Calculated properties

PET-OMat-S (machine-learned potential) run on rhombohedral Sc4Co2Au (R-3m, rhombohedral), (0001)-oriented surface, 21.3 Å film finished: surface energy per unit area = 1.01 J/m2
r2SCAN+SOC run on Nb4WMo5 (P4/mmm), (110) surface, 6.8 Å film (remark: doubtful: it includes the strain energy of another functional's geometry) finished: surface energy per unit area = 2.96 J/m2
N12 run on ScGeSe (P4/nmm), (100) surface, 11.0 Å film (remark: doubtful: it includes the strain energy of another functional's geometry) finished: surface energy per unit area = 1.05 J/m2
PET-OMat-S (machine-learned potential) run on rhombohedral LaNiSi2 (R-3m, rhombohedral), (11-20)-oriented surface, 3.9 Å film finished: surface energy per unit area = 1.24 J/m2
HISS run on orthorhombic CaScNi2Al4 (Amm2, orthorhombic), (010)-oriented surface, 10.0 Å film (remark: doubtful: it includes the strain energy of another functional's geometry) finished: surface energy per unit area = 1.64 J/m2
GGA-PBEsol run on tetragonal Hf5Se4 (I4/m, tetragonal), (110)-oriented surface, 14.6 Å film finished: surface energy per unit area = 0.71 J/m2
GGA-PBEsol run on trigonal Cu2FeAlO4 (P-3m1, trigonal), (11-20)-oriented surface, 4.2 Å film (remark: doubtful) finished: surface energy per unit area = 1.27 J/m2
r²SCAN run on GaAl3As3Sb (P3m1), (11-20) surface, 10.2 Å film finished: surface energy per unit area = 0.61 J/m2
GGA-PBEsol run on cubic NbMo (Pm-3m, cubic), (110)-oriented surface, 9.0 Å film finished: surface energy per unit area = 2.84 J/m2
r²SCAN run on monoclinic Ge3SSeTe (Cm, monoclinic), (010)-oriented surface, 9.9 Å film (remark: doubtful: it includes the strain energy of another functional's geometry) finished: surface energy per unit area = 0.25 J/m2
r2SCAN+SOC run on orthorhombic La2Ru2Al (Immm, orthorhombic), (100)-oriented surface, 4.0 Å film (remark: doubtful: it includes the strain energy of another functional's geometry) finished: surface energy per unit area = 1.04 J/m2
GGA-PBEsol run on tetragonal HfTi2Si2 (P4/mbm, tetragonal), (100)-oriented surface, 6.9 Å film finished: surface energy per unit area = 2.62 J/m2
GGA-PBEsol run on Cd5HgTe6 (C2), (100) surface, 20.7 Å film finished: surface energy per unit area = 0.30 J/m2
MS-PBEl run on Mg2Pd (I4/mcm), (101) surface, 8.4 Å film (remark: doubtful: it includes the strain energy of another functional's geometry) finished: surface energy per unit area = 1.09 J/m2
GGA-PBEsol run on tetragonal MnFeAl2 (I-4m2, tetragonal), (100)-oriented surface, 3.6 Å film finished: surface energy per unit area = 2.06 J/m2
HISS run on tetragonal FrK2NbO4 (I-42m, tetragonal), (100)-oriented surface, 16.2 Å film (remark: doubtful: it includes the strain energy of another functional's geometry) finished: surface energy per unit area = 0.34 J/m2
r2SCAN+rVV10 run on orthorhombic HfPtSi2 (Pmn2_1, orthorhombic), (010)-oriented surface, 11.4 Å film (remark: doubtful: it includes the strain energy of another functional's geometry) finished: surface energy per unit area = 2.07 J/m2
r²SCAN run on tetragonal Y3PdZn2 (P4/mmm, tetragonal), (110)-oriented surface, 9.9 Å film finished: surface energy per unit area = 1.16 J/m2
r2SCAN+SOC run on orthorhombic CaPdIn2 (Cmcm, orthorhombic), (001)-oriented surface, 15.5 Å film (remark: doubtful: it includes the strain energy of another functional's geometry) finished: surface energy per unit area = 1.14 J/m2
PET-OMat-S (machine-learned potential) run on Ti4FeRh (P4/mmm), (101) surface, 11.4 Å film finished: surface energy per unit area = 2.06 J/m2
r²SCAN run on monoclinic Y2Zr2N3 (C2/m, monoclinic), (001)-oriented surface, 5.5 Å film finished: surface energy per unit area = 1.86 J/m2
SevenNet-l3i5+D3(BJ) (machine-learned potential) run on rhombohedral BaOsF6 (R-3m, rhombohedral), (11-20)-oriented surface, 3.8 Å film finished: surface energy per unit area = 0.38 J/m2
MACE-MPA-0 (machine-learned potential) run on trigonal neodymium oxysulphide (Nd2O2S) (P-3m1, trigonal), (10-11)-oriented surface, 9.0 Å film finished: surface energy per unit area = 1.27 J/m2
r²SCAN run on orthorhombic Fe4PdNi5 (Pmmm, orthorhombic), (110)-oriented surface, 6.1 Å film (remark: doubtful: it includes the strain energy of another functional's geometry) finished: surface energy per unit area = 2.11 J/m2